Computed values

1. gas-phase reaction WO2Cl2 + H2O → WO2Cl(OH) + HCl: ωB97M-V//PBE0-D3(BJ) (remark: not checked against measurements) reaction enthalpy at 298 K 11.6 kJ/mol, Gibbs energy of reaction at 298 K and 1 bar 10 kJ/mol, Gibbs energy of reaction at 500 K and 1 bar 8 kJ/mol, Gibbs energy of reaction at 700 K and 1 bar 6 kJ/mol
2. the gas-phase reaction Zr(N(CH3)2)4 → Zr(N(CH3)2)3 + N(CH3)2: optB88-vdW//PBE0-D3(BJ) (remark: not checked against measurements) reaction enthalpy at 298 K 355.1 kJ/mol
3. the gas-phase reaction AlH2(acac) → AlH2 + acac, acac: acetylacetonate: r²SCAN-D4//PBE0-D3(BJ) (remark: not checked against measurements) reaction enthalpy at 298 K 561.0 kJ/mol
4. gas-phase reaction SiMe3(NC4H8) + NH3 → SiMe3(NH2) + pyrrolidine, NC4H8: pyrrolidino: CCSD(T)//PBE0-D3(BJ) (remark: not checked against measurements) reaction enthalpy at 298 K 9.0 kJ/mol
5. gas-phase reaction CH2CHCHCCH2 → CH2CHCCCH2 + H: ωB97M-V//PBE0-D3(BJ) (remark: not checked against measurements) reaction enthalpy at 298 K 362.6 kJ/mol
6. gas-phase ligand exchange Sc(N(CH3)2)3 + AlH3 → ScH(N(CH3)2)2 + AlH2(N(CH3)2): r²SCAN-D4//ωB97X-D3(BJ) (remark: not checked against measurements) reaction enthalpy at 298 K 0.3 kJ/mol
7. gas-phase reaction Hdmap → CH3N(CH3)CH2CHCH2 + H2O, Hdmap: 1-dimethylamino-2-propanol: r²SCAN-D4//PBE0-D3(BJ) (remark: not checked against measurements) reaction enthalpy at 298 K 72.7 kJ/mol
8. gas-phase abstraction Ni(acac)2 + OH → Ni(CH3C(O)CHC(CH2)O)(acac) + H2O, acac: acetylacetonate: ωB97M-V//ωB97X-D3(BJ) (remark: this method missed its lab check on transition metals' reaction enthalpies; a ground state's spin is unsure) reaction enthalpy at 298 K -95.7 kJ/mol, Gibbs energy of reaction at 100 °C and 1 bar -97.7 kJ/mol, Gibbs energy of reaction at 200 °C and 1 bar -98.5 kJ/mol, Gibbs energy of reaction at 300 °C and 1 bar -99.4 kJ/mol, Gibbs energy of reaction at 400 °C and 1 bar -100.4 kJ/mol
9. gas-phase abstraction Ru(EtCp)(dmpd) + OH → Ru(cyclo[C(CHCH3)CHCHCHCH])(dmpd) + H2O, dmpd: 2,4-dimethylpentadienyl: ωB97M-V//ωB97X-D3(BJ) (remark: this method missed its lab check on transition metals' reaction enthalpies) reaction enthalpy at 298 K -110.6 kJ/mol, Gibbs energy of reaction at 100 °C and 1 bar -119.1 kJ/mol, Gibbs energy of reaction at 200 °C and 1 bar -121.3 kJ/mol, Gibbs energy of reaction at 300 °C and 1 bar -123.5 kJ/mol, Gibbs energy of reaction at 400 °C and 1 bar -125.7 kJ/mol
10. gas-phase ligand exchange Nb((CH3)3CN)(N(CH3)2)3 + Al(CH3)3 → Nb((CH3)3CN)(N(CH3)2)2(CH3) + Al(N(CH3)2)(CH3)2: ωB97M-V//ωB97X-D3(BJ) (remark: not checked against measurements) reaction enthalpy at 298 K -3.0 kJ/mol, Gibbs energy of reaction at 100 °C and 1 bar -7.4 kJ/mol, Gibbs energy of reaction at 200 °C and 1 bar -9.2 kJ/mol, Gibbs energy of reaction at 300 °C and 1 bar -11.0 kJ/mol, Gibbs energy of reaction at 400 °C and 1 bar -12.9 kJ/mol
11. gas-phase reaction Si(NEt2)4 + H2O → Si(NEt2)3(OH) + HNEt2: ωB97M-V//PBE0-D3(BJ) (remark: not checked against measurements) reaction enthalpy at 298 K -39.6 kJ/mol, Gibbs energy of reaction at 298 K and 1 bar -64 kJ/mol, Gibbs energy of reaction at 500 K and 1 bar -79 kJ/mol, Gibbs energy of reaction at 700 K and 1 bar -93 kJ/mol
12. the gas-phase silylation ZrF4 + SiH4 → Zr(SiH3)F3 + HF: PBE0-D3(BJ)//ωB97X-D3(BJ) (remark: not checked against measurements) reaction enthalpy at 298 K 211.2 kJ/mol
13. gas-phase reaction CH3CH2CH2N(CH3)CH3 → CH3N(CH2)CH3 + C2H5: r²SCAN+rVV10//PBE0-D3(BJ) (remark: not checked against measurements) reaction enthalpy at 298 K 297.6 kJ/mol
14. gas-phase reaction CH3CH2NHCH3 → CH3NHCH2 + CH3: r²SCAN-D4//PBE0-D3(BJ) reaction enthalpy at 298 K 308.1 kJ/mol
15. gas-phase reaction MoO2Br2 + NH3 → MoO2Br(NH2) + HBr: ωB97M(2)//PBE0-D3(BJ) (remark: not checked against measurements) reaction enthalpy at 298 K 56.9 kJ/mol
16. gas-phase reaction AlCpI2 → AlCp + I2: rev-vdW-DF2//PBE0-D3(BJ) (remark: not checked against measurements) reaction enthalpy at 298 K 266.3 kJ/mol
17. gas-phase ligand-exchange reaction MoO₂Br₂ + Al(CH₃)₂Cl → MoO₂BrCl + Al(CH₃)₂Br: r²SCAN-D4//ωB97X-D3(BJ) (remark: not checked against measurements) reaction enthalpy at 298 K 5.5 kJ/mol
18. gas-phase reaction BH2N(CH3)2 → BH2NCH3 + CH3: r²SCAN+rVV10//PBE0-D3(BJ) (remark: not checked against measurements) reaction enthalpy at 298 K 330.0 kJ/mol
19. the gas-phase reaction Ir(MeCp)(chd) → Ir(chd) + MeCp, chd: 1,3-cyclohexadiene: optB88-vdW//PBE0-D3(BJ) (remark: not checked against measurements) reaction enthalpy at 298 K 469.3 kJ/mol
20. gas-phase silylation reaction RhCl₃ + Si₂H₆ → Rh(SiH₃)Cl₂ + SiH₃Cl: CCSD(T)//ωB97X-D3(BJ) (remark: not checked against measurements; a ground state's spin is unsure; a large T1 diagnostic) reaction enthalpy at 298 K -181.7 kJ/mol
21. the gas-phase reaction ZrH4 + H2S → ZrH3(SH) + H2: PBE0-D3(BJ) (remark: not checked against measurements) reaction enthalpy at 298 K -144.5 kJ/mol, reaction entropy at 298 K and 1 bar -1 J/(mol K)
22. gas-phase reaction CF2CCHC(CF2)OH → CF2CCHC(CF2)O + H: PBE0-D3(BJ) reaction enthalpy at 298 K 328.5 kJ/mol, reaction entropy at 298 K and 1 bar 120 J/(mol K)
23. gas-phase reaction Al(EtCp) → Al(CH3) + cyclo[C(CH2)CHCHCHCH]: RPBE//PBE0-D3(BJ) (remark: not checked against measurements) reaction enthalpy at 298 K 208.9 kJ/mol
24. gas-phase reaction MoH2Cp2 + Si(OH)(NH2)3 → MoH2(OSi(NH2)3)Cp + CpH, second reactant: a molecular model of a silanol on nitride; surface modeled: silicon nitride: PBE0-D3(BJ)//ωB97X-D3(BJ) (remark: not checked against measurements) reaction enthalpy at 298 K 138.8 kJ/mol
25. gas-phase insertion pathway from CuCl + SiCl₂ to Cu(SiCl₃): CCSD(T)//ωB97X-D3(BJ) (remark: the same calculation in ωB97M-V missed its lab check on transition metals' reaction enthalpies) reaction enthalpy at 298 K -178.4 kJ/mol
26. gas-phase reaction Al(CH3CH(CH2)CH3)2(hfac) → Al(CH3CH(CH2)CH3)2 + hfac, hfac: hexafluoroacetylacetonate: rev-vdW-DF2//PBE0-D3(BJ) (remark: not checked against measurements) reaction enthalpy at 298 K 560.9 kJ/mol
27. the gas-phase protolysis Al(CH3)2Cl + HI → Al(CH3)2I + HCl: r²SCAN-D4//ωB97X-D3(BJ) reaction enthalpy at 298 K 14.4 kJ/mol
28. gas-phase reaction Ru(chd)(CO)2 + Si(OOH)(OSiH3)3 → RuH(OOSi(OSiH3)3)(chd)(CO)2, second reactant: a molecular model of a hydroperoxide; surface modeled: silica; chd: 1,3-cyclohexadiene: r²SCAN-D4//ωB97X-D3(BJ) (remark: not checked against measurements; a species has a lower, rearranged form) reaction enthalpy at 298 K -47.8 kJ/mol
29. gas-phase reaction Hf(CH3)2Cp2 + cyclo[CH2SiH2CH2SiH2] → Hf(CH2SiH2CH2SiH2CH3)(CH3)Cp2, second reactant: a molecular model of a carbosilane ring of two Si; surface modeled: a low-k organosilicate: r²SCAN-D4//ωB97X-D3(BJ) (remark: not checked against measurements) reaction enthalpy at 298 K -105.1 kJ/mol
30. gas-phase reaction Zr(OEt)4 + H2O → Zr(OH)(OEt)3 + EtOH: PBE0-D3(BJ) (remark: not checked against measurements) reaction enthalpy at 298 K 12.7 kJ/mol, reaction entropy at 298 K and 1 bar 50 J/(mol K)
31. gas-phase reaction InEtCl2 → InHCl2 + C2H4: PBE0-D3(BJ) (remark: not checked against measurements) reaction enthalpy at 298 K 127.3 kJ/mol, reaction entropy at 298 K and 1 bar 141 J/(mol K)
32. oxidative addition CuCl(g) + CH₃CH₂I(g) → Cu(C₂H₅)ClI(g): CCSD(T)//ωB97X-D3(BJ) (remark: the same calculation in ωB97M-V missed its lab check on transition metals' reaction enthalpies; a large T1 diagnostic; a species has a lower, rearranged form; a species is a high-lying triplet, not what would really form) reaction enthalpy at 298 K 69.3 kJ/mol